## orthorhombic Cs2SeS2 in Cmc21, No. 36
r2SCAN+rVV10 results
E_above_hull: 0.0 meV atom⁻¹
cohesive energy: 3.11 eV atom⁻¹
ρ: 3.99 g/cm³